Calculated properties

Within HSE06, O-site C in ZnO (zinc monoxide) (charge +1, spin 3/2, about C3v symmetry, nucleus: Zn with 3 O at 1.93 Å and 1 C at 2.17 Å, 2.17 Å from the atom with the most spin) (remark: this charge is never the stable one; the isotropic part lacks core polarization) is found to have a ⁶⁷Zn Fermi contact parameter a of -4.09 MHz and a ⁶⁷Zn dipolar hyperfine coupling T (A∥ = a_iso + 2T) of 4.13 MHz.